PBEsol on rescaled r2SCAN geometries predicts that a freestanding (110) thin film (t = 1.12 nm) of HfN (No. 225) (7 atomic layers thick, [1-10] transport direction, T = 300 K) (remark: not checked against measurements) has a ballistic-limit G/W of 12.3 G₀/nm, a ballistic conductance normalised to cross-sectional area of 0.855 ×10¹⁵ S/m², a per-area ballistic conductance ratio (G/A)/(G/A)_bulk of 0.731, a conductivity normalised by its bulk value at the same constant τ of 0.432 and a majority-spin ballistic conductance fraction G_maj/(G_maj + G_min) of 57 %.
r²SCAN gives a freestanding (110) thin film (t = 1.6 nm) of Ta2Si (No. 140) (15 atomic layers thick, terminated on each side by Ta 0.75 Å above the next Si plane before relaxation, current in the [001] direction at 300 K) (remark: not checked against measurements) a conductance per unit width in the ballistic limit (Fermi energy shifted by -0.2 eV) of 11.6 G₀/nm, a conductance per unit width in the ballistic limit (Fermi energy shifted by -0.1 eV) of 13.2 G₀/nm, a conductance per unit width in the ballistic limit (Fermi energy shifted by +0.1 eV) of 11.1 G₀/nm and a conductance per unit width in the ballistic limit (Fermi energy shifted by +0.2 eV) of 9.97 G₀/nm.
PBEsol + non-self-consistent spin-orbit coupling on rescaled r2SCAN geometries gives a freestanding (010) thin film (t = 0.97 nm) of HfSi2 (No. 63) (6 atomic layers thick, terminated on each side by Si 2.10 Å above the next Hf plane before relaxation, current in the [100] direction at 300 K) (remark: not checked against measurements) a conductance per unit width in the ballistic limit (Fermi energy shifted by -0.2 eV) of 10.8 G₀/nm, a conductance per unit width in the ballistic limit (Fermi energy shifted by -0.1 eV) of 10.8 G₀/nm, a conductance per unit width in the ballistic limit (Fermi energy shifted by +0.1 eV) of 9.76 G₀/nm and a conductance per unit width in the ballistic limit (Fermi energy shifted by +0.2 eV) of 8.26 G₀/nm.
r²SCAN gives a freestanding (0001) thin film (t = 1.28 nm) of WC (No. 187) (9 atomic layers, W-terminated on both sides, ordered F adlayer of 6.8 atoms/nm² on the top surface, T = 300 K, transport along [1-100]) (remark: not checked against measurements) a ballistic-limit G/W of 5.62 G₀/nm, a ballistic conductance normalised to cross-sectional area of 0.341 ×10¹⁵ S/m², a per-area ballistic conductance ratio (G/A)/(G/A)_bulk of 1.29, a conductivity normalised by its bulk value at the same constant τ of 1.14 and a ballistic conductance relative to the clean film along the same crystal direction of 0.866.
PBEsol on rescaled r2SCAN geometries predicts that a freestanding (001) thin film (t = 1.75 nm) of Ni2Si (No. 62) (30 atomic layers thick, terminated on each side by Ni 0.64 Å above the next Si plane before relaxation, current in the [010] direction at 300 K) (remark: not checked against measurements) has a conductance per unit width in the ballistic limit (Fermi energy shifted by -0.2 eV) of 10.8 G₀/nm, a conductance per unit width in the ballistic limit (Fermi energy shifted by -0.1 eV) of 11.8 G₀/nm, a conductance per unit width in the ballistic limit (Fermi energy shifted by +0.1 eV) of 13.2 G₀/nm and a conductance per unit width in the ballistic limit (Fermi energy shifted by +0.2 eV) of 15.3 G₀/nm.
PBEsol + non-self-consistent spin-orbit coupling on rescaled r2SCAN geometries predicts that a freestanding (111) thin film (t = 1.73 nm) of AuAl2 (No. 225) (15 atomic layers thick, terminated on each side by Al 0.87 Å above the next Au plane before relaxation, current in the [10-1] direction at 300 K) (remark: not checked against measurements) has a ballistic-limit G/W of 11.6 G₀/nm, a ballistic conductance normalised to cross-sectional area of 0.519 ×10¹⁵ S/m², a per-area ballistic conductance ratio (G/A)/(G/A)_bulk of 0.780 and a conductivity normalised by its bulk value at the same constant τ of 0.622.
RPBE on rescaled r2SCAN geometries predicts that a freestanding (10-10) thin film (t = 1.61 nm) of TaSi2 (No. 180) (23 atomic layers, symmetric Si termination, as-cut d_12 = 0.66 Å to the subsurface Si layer, T = 300 K, I ∥ [0001]) (remark: not checked against measurements) has a ballistic-limit G/W of 5.79 G₀/nm, a ballistic conductance normalised to cross-sectional area of 0.276 ×10¹⁵ S/m², a per-area ballistic conductance ratio (G/A)/(G/A)_bulk of 0.828 and a conductivity normalised by its bulk value at the same constant τ of 0.295.
PBEsol + non-self-consistent spin-orbit coupling on rescaled r2SCAN geometries gives a freestanding (110) thin film (t = 1.76 nm) of Os2Al3 (No. 139) (8 atomic layers thick, [1-10] transport direction, T = 300 K) (remark: not checked against measurements) a conductance per unit width in the ballistic limit (Fermi energy shifted by -0.2 eV) of 10.9 G₀/nm, a conductance per unit width in the ballistic limit (Fermi energy shifted by -0.1 eV) of 12.0 G₀/nm, a conductance per unit width in the ballistic limit (Fermi energy shifted by +0.1 eV) of 9.58 G₀/nm and a conductance per unit width in the ballistic limit (Fermi energy shifted by +0.2 eV) of 7.08 G₀/nm.
PBEsol on rescaled r2SCAN geometries predicts that a freestanding (110) thin film (t = 1.14 nm) of WSi2 (No. 139) (5 atomic layers thick, top surface covered by an ordered hydrogen overlayer at 5.6 atoms nm⁻², T = 300 K, current ∥ [1-1-1]) (remark: not checked against measurements) has a conductance per unit width in the ballistic limit (Fermi energy shifted by -0.2 eV) of 8.84 G₀/nm, a conductance per unit width in the ballistic limit (Fermi energy shifted by -0.1 eV) of 8.17 G₀/nm, a conductance per unit width in the ballistic limit (Fermi energy shifted by +0.1 eV) of 6.30 G₀/nm and a conductance per unit width in the ballistic limit (Fermi energy shifted by +0.2 eV) of 5.97 G₀/nm.
RPBE on rescaled r2SCAN geometries predicts that a freestanding (100) thin film (t = 1.1 nm) of CuAl2 (No. 140) (ordered oxygen adsorption at 3.5 atoms/nm² on the upper face of a slab of 11 atomic planes, each side ending in Al initially 1.09 Å from the Al plane beneath, conduction along [010] at 300 K) (remark: not checked against measurements; partly reconstructed from the ideal cut) has a ballistic-limit G/W of 7.10 G₀/nm, a ballistic conductance normalised to cross-sectional area of 0.491 ×10¹⁵ S/m², a per-area ballistic conductance ratio (G/A)/(G/A)_bulk of 0.520, a conductivity normalised by its bulk value at the same constant τ of 0.352 and a ballistic conductance relative to the clean film along the same crystal direction of 0.557.
RPBE on rescaled r2SCAN geometries predicts that a free-standing 1.03 nm thick (100) film of OsSi (Pm-3m) (7 atomic layers, both faces Si-terminated, 300 K, current along [010]) (remark: not checked against measurements; functionals differ widely on its moments) has a conductance per unit width in the ballistic limit (Fermi energy shifted by -0.2 eV) of 10.9 G₀/nm, a conductance per unit width in the ballistic limit (Fermi energy shifted by -0.1 eV) of 11.4 G₀/nm, a conductance per unit width in the ballistic limit (Fermi energy shifted by +0.1 eV) of 12.2 G₀/nm and a conductance per unit width in the ballistic limit (Fermi energy shifted by +0.2 eV) of 10.8 G₀/nm.
GGA-PBEsol predicts that a freestanding (11-20) thin film (t = 1.1 nm) of Co (No. 194) (9 atomic layers thick, [0001] transport direction, T = 300 K) (remark: not checked against measurements; a lower magnetic state may have been missed) has a conductance per unit width in the ballistic limit (Fermi energy shifted by -0.2 eV) of 14.1 G₀/nm, a conductance per unit width in the ballistic limit (Fermi energy shifted by -0.1 eV) of 15.1 G₀/nm, a conductance per unit width in the ballistic limit (Fermi energy shifted by +0.1 eV) of 15.8 G₀/nm and a conductance per unit width in the ballistic limit (Fermi energy shifted by +0.2 eV) of 16.0 G₀/nm.
r²SCAN gives a free-standing 1.26 nm thick (001) film of IrSi (Pnma) (16 atomic layers, both faces Si-terminated and cut 0.89 Å above the next Ir layer, 300 K, current along [010]) (remark: not checked against measurements) a conductance per unit width in the ballistic limit (Fermi energy shifted by -0.2 eV) of 10.1 G₀/nm, a conductance per unit width in the ballistic limit (Fermi energy shifted by -0.1 eV) of 9.72 G₀/nm, a conductance per unit width in the ballistic limit (Fermi energy shifted by +0.1 eV) of 11.8 G₀/nm and a conductance per unit width in the ballistic limit (Fermi energy shifted by +0.2 eV) of 11.7 G₀/nm.
PBEsol on rescaled r2SCAN geometries predicts that a freestanding (112) thin film (t = 1.37 nm) of Al3Ti (No. 139) (D0_22, 6 atomic layers thick, T = 300 K, transport along [1-10]) (remark: not checked against measurements; functionals differ widely on its moments) has a conductance per unit width in the ballistic limit (Fermi energy shifted by -0.2 eV) of 6.98 G₀/nm, a conductance per unit width in the ballistic limit (Fermi energy shifted by -0.1 eV) of 6.37 G₀/nm, a conductance per unit width in the ballistic limit (Fermi energy shifted by +0.1 eV) of 6.27 G₀/nm and a conductance per unit width in the ballistic limit (Fermi energy shifted by +0.2 eV) of 5.14 G₀/nm.
RPBE on rescaled r2SCAN geometries predicts that a freestanding (0001) thin film (t = 3.01 nm) of Ti (No. 194) (13 atomic layers thick, [1-100] transport direction, T = 300 K) (remark: not checked against measurements; functionals differ widely on its moments) has a conductance per unit width in the ballistic limit (Fermi energy shifted by -0.2 eV) of 22.1 G₀/nm, a conductance per unit width in the ballistic limit (Fermi energy shifted by -0.1 eV) of 21.5 G₀/nm, a conductance per unit width in the ballistic limit (Fermi energy shifted by +0.1 eV) of 29.0 G₀/nm and a conductance per unit width in the ballistic limit (Fermi energy shifted by +0.2 eV) of 38.3 G₀/nm.
PBEsol + non-self-consistent spin-orbit coupling on rescaled r2SCAN geometries predicts that a free-standing 1.22 nm thick (100) film of PtAl (P213) (10 atomic layers, both faces Al/Pt-terminated and cut 0.92 Å above the next Al/Pt layer, with 4.2 N atoms/nm² adsorbed in an ordered layer on the top face, 300 K, current along the less conductive in-plane <100> axis) (remark: not checked against measurements) has a conductance per unit width in the ballistic limit (Fermi energy shifted by -0.2 eV) of 3.34 G₀/nm, a conductance per unit width in the ballistic limit (Fermi energy shifted by -0.1 eV) of 3.19 G₀/nm, a conductance per unit width in the ballistic limit (Fermi energy shifted by +0.1 eV) of 3.23 G₀/nm and a conductance per unit width in the ballistic limit (Fermi energy shifted by +0.2 eV) of 3.69 G₀/nm.
PBEsol on rescaled r2SCAN geometries gives a freestanding (010) thin film (t = 2.93 nm) of TiSi2 (No. 63) (21 atomic layers thick, terminated on each side by Si 1.99 Å above the next Ti plane before relaxation, current in the [100] direction at 300 K) (remark: not checked against measurements) a ballistic-limit G/W of 15.9 G₀/nm, a ballistic conductance normalised to cross-sectional area of 0.424 ×10¹⁵ S/m², a per-area ballistic conductance ratio (G/A)/(G/A)_bulk of 1.12 and a conductivity normalised by its bulk value at the same constant τ of 1.04.
PBEsol on rescaled r2SCAN geometries gives a freestanding (11-20) thin film (t = 0.8 nm) of Ni2Al3 (No. 164) (4 atomic layers thick, [0001] transport direction, T = 300 K) (remark: not checked against measurements) a conductance per unit width in the ballistic limit (Fermi energy shifted by -0.2 eV) of 7.24 G₀/nm, a conductance per unit width in the ballistic limit (Fermi energy shifted by -0.1 eV) of 6.60 G₀/nm, a conductance per unit width in the ballistic limit (Fermi energy shifted by +0.1 eV) of 6.87 G₀/nm and a conductance per unit width in the ballistic limit (Fermi energy shifted by +0.2 eV) of 6.77 G₀/nm.
RPBE on rescaled r2SCAN geometries gives a free-standing 0.47 nm thick (112) film of Al3Hf (I4/mmm) (D022 structure, 2 atomic layers, 300 K, current along [11-1]) (remark: not checked against measurements) a ballistic-limit G/W of 2.13 G₀/nm, a ballistic conductance normalised to cross-sectional area of 0.347 ×10¹⁵ S/m², a per-area ballistic conductance ratio (G/A)/(G/A)_bulk of 0.732 and a conductivity normalised by its bulk value at the same constant τ of 0.655.
r²SCAN gives a freestanding (110) thin film (t = 0.44 nm) of Ru2Al3 (No. 139) (2 atomic layers thick, [1-1-1] transport direction, T = 300 K) (remark: not checked against measurements; magnetic here, unlike the bulk, perhaps spuriously; functionals differ widely on its moments) a conductance per unit width in the ballistic limit (Fermi energy shifted by -0.2 eV) of 4.02 G₀/nm, a conductance per unit width in the ballistic limit (Fermi energy shifted by -0.1 eV) of 3.94 G₀/nm, a conductance per unit width in the ballistic limit (Fermi energy shifted by +0.1 eV) of 3.54 G₀/nm and a conductance per unit width in the ballistic limit (Fermi energy shifted by +0.2 eV) of 2.90 G₀/nm.
RPBE on rescaled r2SCAN geometries predicts that a freestanding (10-10) thin film (t = 0.48 nm) of Re (No. 194) (4 atomic planes, top and bottom Re-terminated and truncated 0.80 Å above the next plane, [1-210] transport at 300 K) (remark: not checked against measurements) has a conductance per unit width in the ballistic limit (Fermi energy shifted by -0.2 eV) of 9.12 G₀/nm, a conductance per unit width in the ballistic limit (Fermi energy shifted by -0.1 eV) of 9.21 G₀/nm, a conductance per unit width in the ballistic limit (Fermi energy shifted by +0.1 eV) of 9.02 G₀/nm and a conductance per unit width in the ballistic limit (Fermi energy shifted by +0.2 eV) of 8.68 G₀/nm.
RPBE on rescaled r2SCAN geometries gives a freestanding (110) thin film (t = 0.61 nm) of Mo3Al (No. 223) (7 atomic layers thick, terminated on each side by Mo 0.87 Å above the next Al plane before relaxation, current in the [1-10] direction at 300 K) (remark: not checked against measurements; functionals differ widely on its moments) a conductance per unit width in the ballistic limit (Fermi energy shifted by -0.2 eV) of 3.76 G₀/nm, a conductance per unit width in the ballistic limit (Fermi energy shifted by -0.1 eV) of 4.06 G₀/nm, a conductance per unit width in the ballistic limit (Fermi energy shifted by +0.1 eV) of 4.21 G₀/nm and a conductance per unit width in the ballistic limit (Fermi energy shifted by +0.2 eV) of 3.49 G₀/nm.
r²SCAN predicts that a freestanding (101) thin film (t = 1.13 nm) of W2N (No. 141) (T = 300 K, J ∥ [1-1-1], thickness 18 atomic layers, W outermost on both faces, cuts 0.94 Å above the N/W layer beneath) (remark: not checked against measurements; magnetic here, unlike the bulk, perhaps spuriously; functionals differ widely on its moments) has a ballistic-limit G/W of 5.72 G₀/nm, a ballistic conductance normalised to cross-sectional area of 0.392 ×10¹⁵ S/m², a per-area ballistic conductance ratio (G/A)/(G/A)_bulk of 0.479, a conductivity normalised by its bulk value at the same constant τ of 0.276 and a majority-spin ballistic conductance fraction G_maj/(G_maj + G_min) of 47 %.
PBEsol + non-self-consistent spin-orbit coupling on rescaled r2SCAN geometries predicts that a freestanding (100) thin film (t = 3.06 nm) of RuSi (No. 221) (21-atomic-layer slab, Si termination on both surfaces, 300 K, current ∥ [011]) (remark: not checked against measurements) has a ballistic-limit G/W of 18.1 G₀/nm, a ballistic conductance normalised to cross-sectional area of 0.459 ×10¹⁵ S/m², a per-area ballistic conductance ratio (G/A)/(G/A)_bulk of 1.07 and a conductivity normalised by its bulk value at the same constant τ of 0.669.